Calculated properties

bare titanium (0001) facet, etch step HF(g) → F (on 3 Ti) + H (on 3 Ti) (HF breaking its H-F bond), 1.19 nm² slab cell / r2SCAN+rVV10 (remark: not checked against measurements; r2SCAN+rVV10's magnetism here may be an artefact) / energy of reaction, separated reactants to product -3.91 eV
a-Al2O3 (7.2 OH/nm²), reaction [C5H9O2]* + MoO2Cl2 → Cl* + [C5H9O2]MoO2Cl* at a full inhibitor layer of pivalic acid (bound by tBuCOOH + OH* → C5H9O2* + H2O; 3.6 per nm²), in-plane cell area 1.11 nm² / HSE06-D3(BJ)//r2SCAN+rVV10 (remark: not checked against measurements; one patch of a glass that a learned potential made; the slab has a lower form) / reaction energy with the products still adsorbed, referenced to the separated reactants 0.75 eV
surface dissociation step TiF3* + * → TiF2* + F* on N/Ti-terminated TiN(100) / rev-vdW-DF2 (remark: this method puts whole depositions too far uphill) / energy change of the surface reaction, each species adsorbed on its own 0.53 eV
reaction Rh(CH2CHCHCH2)(Cp)* + O* → Rh(CH2CHCCH2)(Cp)* + OH* on Rh(211) / RPBE//rev-vdW-DF2 (remark: this method puts whole depositions too far uphill) / energy change of the surface reaction, each species adsorbed on its own -0.84 eV
silicon (100) surface in the 2×1 reconstruction with one fluorine atom at each end of every dimer, etch step (*Si)CF3 → *SiF + CF2(g) (CF2 leaving; once the site has reacted with 2 F2; C in place of the reacting Si atom), A_cell = 1.18 nm² / rev-vdW-DF2//r2SCAN+rVV10 (remark: r2SCAN+rVV10 missed its lab check on desorption; may include the relief of strain in an etched pit; other bonds change too) / reaction energy to separated products 1.24 eV / energy required to desorb the volatile reaction product 0.33 eV
elementary step CH2CHCHNC* → CH2CHCH* + CN* on Ni-terminated δ-phase Ni2Si(100) (b < a < c setting) / r2SCAN+rVV10//rev-vdW-DF2 (remark: not checked against measurements) / energy change of the surface reaction, each species adsorbed on its own -0.22 eV
amorphous Y2O3, reaction Y-O + HF → Y-F + H-O of one molecule with one Y-O bond, lowest found in a search over such bonds / PBE0-D3(BJ) on r2SCAN+rVV10 geometries (remark: the same calculation in r2SCAN+rVV10 missed its lab check on reaction energies; a learned potential made the glass; the search is unsure in glasses with a metal; the attacked bond doesn't fully break) / ΔEr with respect to the isolated gas molecule and the empty glass host (exothermic if < 0) -2.42 eV
SiH2CH3* → CH3* + SiH2* on W(110) / optB88-vdW//rev-vdW-DF2 (remark: not checked against measurements) / energy change of the surface reaction, each species adsorbed on its own 0.08 eV
the reaction H2O* + Cl* → HCl* + OH* on Al/Sc-terminated Al3Sc(111) / rev-vdW-DF2 (remark: not checked against measurements) / energy change of the surface reaction, each species adsorbed on its own 0.63 eV
CCCC* dissociation to 2 C2* on the Si termination of Mo3Si(110) / optB88-vdW//rev-vdW-DF2 (remark: not checked against measurements) / energy change of the surface reaction, each species adsorbed on its own -0.18 eV
otherwise clean Si(001)-(2×1) with a Ge top layer, reaction PHC(CH3)3* → PC(CH3)3* + H* (decomposition of an adsorbed fragment; the group's H moves to a surface Ge atom that is three or more bonds from its site, and its P atom bonds to a surface Ge atom that is two bonds from its site) at the two atoms of one dimer (Ge-PHC(CH3)3 and Ge-H), in-plane supercell area 2.36 nm² / r2SCAN+rVV10 (remark: not checked against measurements) / ΔE_rxn 0.18 eV
CHNH2(a) → CHNH(a) + H(a) on the Si-terminated (111) face of CoSi2 / rev-vdW-DF2 (remark: not checked against measurements) / energy change of the surface reaction, each species adsorbed on its own -0.33 eV
reaction RuO(cod)* → RuO* + cod* on Ru(0001), cod: 1,5-cyclooctadiene / optB88-vdW//rev-vdW-DF2 (remark: this method puts whole depositions too far uphill) / energy change of the surface reaction, each species adsorbed on its own 0.52 eV
Al(CH3)2* + NiCl2* → Al(CH3)2Cl* + NiCl* step on the (110) surface of NiAl with mixed Al/Ni termination / RPBE//rev-vdW-DF2 (remark: this method puts whole depositions too far uphill) / energy change of the surface reaction, each species adsorbed on its own 0.00 eV
CH3CH2CH2CH(ads) → CH3CH2CH2C(ads) + H(ads) on the Co(0001) surface / rev-vdW-DF2 (remark: not checked against measurements) / energy change of the surface reaction, each species adsorbed on its own -0.58 eV
elementary step *Hf(NH2)Cl3 → *Hf(HCl)(NH)Cl2 on the Hf/N-terminated (100) surface of HfN / optB88-vdW//rev-vdW-DF2 (remark: this method puts whole depositions too far uphill; the program warned about an electronic state) / energy change of the surface reaction, each species adsorbed on its own 2.89 eV